Calculated properties

Compound & Symmetry & Theory & Heat of formation [eV/atom] \\
\hline
Mg$_2$SnPBr$_3$ & No. 164 & r²SCAN+rVV10 & -1.2 \\
Y$_2$PtP$_2$S & No. 129 & r²SCAN+rVV10 & -1.4 \\
In$_2$MoO$_5$ & No. 14 & HSE & -1.7 \\
Y$_2$TiVO$_6$ & No. 14 & r²SCAN+U & -3.5 \\